DFT results

Compound	Space group	System	Method	Result	experimental value
HfPd	P4/nmm, #129	-	DFT (r2SCAN)	cell parameter a 3.402 Å; lattice parameter c 6.279 Å; D_calc 13.02 g/cc; mean distance to the closest neighbouring atom 2.748 Å	-
MgZrO3	R3c	-	DFT (PBEsol)	cell parameter a 5.282 Å; lattice parameter c 14.19 Å; D_calc 4.753 g/cc; mean distance to the closest neighbouring atom 2.037 Å	-
Ta2NbSi6	C222, #21	-	DFT (r2SCAN)	cell parameter a 4.784 Å; unit-cell parameter b 8.287 Å; lattice parameter c 6.563 Å; D_calc 7.956 g/cc; mean distance to the closest neighbouring atom 2.569 Å	-
Ag2Cu2TiTe4	I-42m, #121	(001) biaxial strain, ε = -1.5%	hybrid DFT (HSE06)	cell parameter a 6.024 Å; lattice parameter c 13.24 Å; D_calc 6.227 g/cc; mean distance to the closest neighbouring atom 2.631 Å; distance from titanium to the closest atom in its first coordination shell 2.634 Å; longest Ti–X distance (X = first-shell neighbor) 2.634 Å	-
KGeSb	P3m1, #156	-	DFT (r2SCAN)	cell parameter a 4.162 Å; lattice parameter c 6.386 Å; D_calc 4.047 g/cc; mean distance to the closest neighbouring atom 2.954 Å	-
Cu2HgPbS4	I-42m, #121	under an applied pressure of 3 GPa	DFT (r2SCAN)	cell parameter a 5.549 Å; lattice parameter c 11.06 Å; D_calc 6.465 g/cc; mean distance to the closest neighbouring atom 2.338 Å; distance from sulfur to the closest atom in its first coordination shell 2.266 Å; longest S–X distance (X = first-shell neighbor) 2.567 Å	-
LiO	P42/mnm	-	hybrid DFT (HSE06)	cell parameter a 4.766 Å; lattice parameter c 3.415 Å; D_calc 1.964 g/cc; mean distance to the closest neighbouring atom 1.699 Å; distance from oxygen to the closest atom in its first coordination shell 1.489 Å; longest O–X distance (X = first-shell neighbor) 1.489 Å	LiO (P63/mmc): density = 2.31 g/cm³
AgCuAl2S4	I-42m, #121	-	DFT (r2SCAN)	cell parameter a 5.307 Å; lattice parameter c 11.19 Å; D_calc 3.726 g/cc; mean distance to the closest neighbouring atom 2.312 Å; mean nearest-neighbour (NN) distance of aluminum for a coordination number of 4 2.279 Å	-